formula, space group, case, observed, functional, remark, result
cubic LiZrRhSn, F-43m, -, -, r2SCAN meta-GGA, -, electron effective mass 2.62 m_0
tetragonal ordered Sr0.75Ba0.25S, P4/mmm, -, -, HSE06 hybrid DFT, -, calculated minimum vertical band gap 3.303 eV
monoclinic Cd3Pt6CoNi2, C2/m, -, -, r2SCAN meta-GGA, -, compression modulus 186 GPa
cubic ordered Si0.375Ge0.625, P-43m, -, -, r2SCAN meta-GGA, -, average volume per atom 21.7 Å³ per atom
tetragonal ordered AlAs0.25Sb0.75, P-4m2, uniaxial strain ε = -2% along [100], -, PET-MAD-S 1.6 (machine-learned potential), -, strain-induced change in total energy 2.879 meV per atom; applied uniaxial stress (σ > 0 for tension) -1.648 GPa
orthorhombic In2GaAl2As5, Imm2, -, -, r2SCAN meta-GGA, -, calculated E_g 1.04 eV
LaNaOS, P4/nmm, -, -, r2SCAN meta-GGA, -, electron effective mass 0.67 m_0
monoclinic BiInTe3, P2_1/m, -, -, HSE06 hybrid DFT, -, calculated E_g 0.84 eV
h-MgO, -, "(11-20) biaxial strain, ε = -0.75%", unstrained MgO (Fm-3m): electron mobility = 10 cm²/(V s), PBEsol on HSE06 bands + SOC, -, "μ_n (directional avg., T = 300 K) 288.1 cm²/Vs; average electron mobility μ_e parallel to the strain plane at room temperature 281.7 cm²/Vs; electron mobility perpendicular to the strained plane at room temperature 301.0 cm²/Vs"
tetragonal CdAl2Te4, P-42m, -, -, DFT-LDA, -, average volume per atom 30.5 Å³ per atom
rhombohedral BaVO2, R-3m, -, -, MS-B86bl, not the ground state, density of electronic states g(E) within roughly 0.2 eV on either side of the Fermi level 0.930 states/eV per atom; mean carrier speed at the Fermi energy 0.729 10⁵ m/s; spin polarisation near the Fermi level 87.91 %; maximum local spin moment 2.422 μ_B
orthorhombic Ra3SrTe4, Cmmm, -, -, r2SCAN meta-GGA, -, ΔE_f -2.00 eV per atom
tetragonal CsCdAs, P4/nmm, -, -, r2SCAN meta-GGA, -, electron effective mass 0.24 m_0
orthorhombic ordered Ba0.25Ca0.75Te, Cmmm, -, -, r²SCAN+rVV10, -, ΔE_f -1.94 eV per atom
ScAsTe, P4/nmm, -, -, MACE-MPA-0 (machine-learned potential), without LO-TO splitting, top zone-centre optical mode 210 cm-1
GeSi4, I-4m2, at 1 GPa, -, Tersoff (force field), -, average volume per atom 20.3 Å³ per atom